First-principles data

oxygen on Mo_ML/Pd(111) by r2SCAN (our DFT code, free layers: 2, k points: 12, layers: 4) -> energy of adsorption of oxygen at 1/4 ML surface coverage -4.20 eV
O/Ir/Ir/Pd(111) at +0.6% strain by r2SCAN (VASP, free layers: 2, k points: 12, layers: 4) -> energy of adsorption of oxygen at 1/4 ML surface coverage -1.90 eV
O/Rh(111) at +1.5% strain by BEEF-vdW (VASP, free layers: 2, k points: 12, layers: 7) -> energy of adsorption of oxygen at 1/4 ML surface coverage -1.87 eV
oxygen on Ir(111) by the mean of r2SCAN and BEEF-vdW -> energy of adsorption of oxygen at 1/4 ML surface coverage -1.59 eV, adsorption energy of oxygen on increasing the coverage from 1/4 to 1/2 ML -1.30 eV, adsorption energy E$_{ads}$ of the O added between 1/2 and 1 ML -0.33 eV, out-of-plane O vibration frequency at 1/4 monolayer 487 cm-1, energy change ΔE for reversing the order of the top two layers beneath an oxygen adlayer 0.00 eV per atom
oxygen adlayer on an Al(111) slab at +2% strain with the second metal layer replaced by Ag by r2SCAN (VASP) -> energy of adsorption of oxygen at 1/4 ML surface coverage -4.30 eV, adsorption energy of oxygen on increasing the coverage from 1/4 to 1/2 ML -4.78 eV
O/Hf(0001) at -2% strain by the mean of r2SCAN and BEEF-vdW -> energy of adsorption of oxygen at 1/4 ML surface coverage -6.16 eV, adsorption energy of oxygen on increasing the coverage from 1/4 to 1/2 ML -5.94 eV, adsorption energy E$_{ads}$ of the O added between 1/2 and 1 ML -5.19 eV, work function shift at 1/4 ML coverage -0.27 eV, out-of-plane O vibration frequency at 1/4 monolayer 437 cm-1, energy change ΔE for reversing the order of the top two layers beneath an oxygen adlayer 0.00 eV per atom
O adsorbed on monolayer Re on Ir/Pd(111) under -4.9% strain by the mean of r2SCAN and BEEF-vdW -> energy of adsorption of oxygen at 1/4 ML surface coverage -3.07 eV, adsorption energy of oxygen on increasing the coverage from 1/4 to 1/2 ML -2.99 eV, adsorption energy E$_{ads}$ of the O added between 1/2 and 1 ML -2.71 eV, work function shift at 1/4 ML coverage 0.06 eV, out-of-plane O vibration frequency at 1/4 monolayer 569 cm-1, energy change ΔE for reversing the order of the top two layers beneath an oxygen adlayer 0.62 eV per atom
atomic oxygen on the Al monolayer supported on Ag/Au(111) by RPA (VASP, free layers: 2, k points: 16, layers: 4) -> energy of adsorption of oxygen at 1/4 ML surface coverage -4.37 eV
oxygen on a monolayer of Co on Ni on Co(0001) at -2% strain by r2SCAN (our DFT code, free layers: 2, k points: 12, layers: 4) -> energy of adsorption of oxygen at 1/4 ML surface coverage -2.79 eV, adsorption energy of oxygen on increasing the coverage from 1/4 to 1/2 ML -1.66 eV
oxygen adlayer on a Fe(110) slab at +8% strain with the second metal layer replaced by Co by the mean of r2SCAN and BEEF-vdW (remark: a layer is far from its own lattice) -> energy of adsorption of oxygen at 1/4 ML surface coverage -3.49 eV, energy change ΔE for reversing the order of the top two layers beneath an oxygen adlayer 0.22 eV per atom
oxygen adlayer on an Ir(111) slab at +1% strain with the second metal layer replaced by Rh by the mean of r2SCAN and BEEF-vdW -> energy of adsorption of oxygen at 1/4 ML surface coverage -1.76 eV, work function shift at 1/4 ML coverage 0.15 eV, energy change ΔE for reversing the order of the top two layers beneath an oxygen adlayer -0.18 eV per atom
O/Co(0001) at -3.5% strain by the mean of r2SCAN and BEEF-vdW -> energy of adsorption of oxygen at 1/4 ML surface coverage -2.40 eV, adsorption energy of oxygen on increasing the coverage from 1/4 to 1/2 ML -1.38 eV, adsorption energy E$_{ads}$ of the O added between 1/2 and 1 ML -0.36 eV, work function shift at 1/4 ML coverage 0.85 eV, out-of-plane O vibration frequency at 1/4 monolayer 529 cm-1, energy change ΔE for reversing the order of the top two layers beneath an oxygen adlayer 0.00 eV per atom
atomic oxygen on the Pd monolayer supported on Ru/Ir(111) by HSE06 (VASP, free layers: 2, layers: 4) -> energy of adsorption of oxygen at 1/4 ML surface coverage -0.60 eV, adsorption energy of oxygen on increasing the coverage from 1/4 to 1/2 ML 0.06 eV, work function shift at 1/4 ML coverage 1.35 eV
O adsorbed on monolayer Pd on Ir/Rh(111) under +1% strain by RPA (VASP, free layers: 2, k points: 16, layers: 4) -> energy of adsorption of oxygen at 1/4 ML surface coverage -1.13 eV
atomic oxygen on the Tc monolayer supported on Ru(0001) at a strain of +2% by the mean of r2SCAN and BEEF-vdW -> energy of adsorption of oxygen at 1/4 ML surface coverage -3.80 eV, adsorption energy of oxygen on increasing the coverage from 1/4 to 1/2 ML -3.43 eV, adsorption energy E$_{ads}$ of the O added between 1/2 and 1 ML -3.01 eV, work function shift at 1/4 ML coverage 0.19 eV, out-of-plane O vibration frequency at 1/4 monolayer 495 cm-1, energy change ΔE for reversing the order of the top two layers beneath an oxygen adlayer 0.23 eV per atom
atomic oxygen on the Pt monolayer supported on Ir(111) at a strain of +2% by r2SCAN (VASP, free layers: 2, k points: 12, layers: 6, spin orbit: False) -> energy of adsorption of oxygen at 1/4 ML surface coverage -0.90 eV, out-of-plane O vibration frequency at 1/4 monolayer 455 cm-1